Computed values

With QSGW with the vertex, we obtain for SiC in Pbca a bandgap Eg (QSGW + vertex) of 4.10 eV and an Eg^dir (QSGW + vertex) of 4.47 eV. When SiC (3C, F-43m) is measured, the smallest direct gap is 6.0 eV (298 K). When SiC (phase not stated) is measured, the band gap is 3.25 eV.